First-principles data

[PBEsol] HgAg2SiO4 (I-42m, #121): ΔH_f = -1.08 eV atom⁻¹
[WC] Rb6OTe2 (Fm-3m, #225) (remark: doubtful: it includes the strain energy of another functional's geometry): ΔH_f = -1.02 eV atom⁻¹
[r2SCAN] InGa5As6 (P-4m2): ΔH_f = -0.44 eV atom⁻¹
[PET-OMat-S (machine-learned potential)] yttrium sulfide (Y2S3) (C2/c, #15): ΔH_f = -2.09 eV atom⁻¹ [observed: Y2S3 (P21/m): formation enthalpy -1180 kJ/mol (298 K)]
[PBEsol] strontium lanthanum platinum phosphide (SrLaPt2P2) (P-3m1, #164): ΔH_f = -1.28 eV atom⁻¹
[HSE06] GaCuGe2O6 (R3, #146): ΔH_f = -1.47 eV atom⁻¹
[r²SCAN+rVV10] Co-Ni compound CoNi3 (I4/mmm, #139): ΔH_f = 0.00 eV atom⁻¹
[WC] NbTaCN (P-6m2, #187): ΔH_f = -0.81 eV atom⁻¹
[HSE06] Ag-In compound Ag6In (C2/m, #12): ΔH_f = -0.05 eV atom⁻¹
[RPA@r²SCAN] MgAs2O6 (C2/m): ΔH_f = -1.72 eV atom⁻¹
[r2SCAN] Ni-Cu-Al compound Ni2Cu3Al2 (C2/m, #12): ΔH_f = -0.31 eV atom⁻¹
[HSE06] yttrium silver telluride (YAgTe2) (P-3m1, #164): ΔH_f = -1.13 eV atom⁻¹
[optPBE-vdW] RhNiAl2 (Cmmm): ΔH_f = -0.82 eV atom⁻¹
[LDA] Ca3BAsO3 (P6_3/mmc, #194) (remark: doubtful: it includes the strain energy of another functional's geometry): ΔH_f = -2.65 eV atom⁻¹
[AM05] Ba-Ca-Pd compound BaCa3Pd (Pm-3m, #221): ΔH_f = -0.24 eV atom⁻¹
[LDA] B2Al3P2As3 (R3m, #160): ΔH_f = -0.18 eV atom⁻¹